First-principles data

wurtzite InN (P63mc), +3% biaxial strain in the (0001) plane by r²SCAN -> E_strain 20.93 meV atom⁻¹, avg. in-plane stress (+ = tension) 7.048 GPa
Mn5Si3 (P63/mcm, No. 193), +2% [11-20] uniaxial strain by MACE-MPA-0 (machine-learned potential) -> E_strain 3.218 meV atom⁻¹, uniaxial normal stress (compression negative) 4.186 GPa
A15 Mo3Pt, -2.4% [111] uniaxial strain by EAM (force field) -> E_strain 6.842 meV atom⁻¹, uniaxial normal stress (compression negative) -5.550 GPa
MgSiO3 (Cm), +0.75% biaxial strain in the (100) plane by SevenNet-0 (machine-learned potential) (remark: doubtful: it relaxed to a cell whose proportions differ from the given one's by over 8%) -> E_strain 0.781 meV atom⁻¹, avg. in-plane stress (+ = tension) 1.553 GPa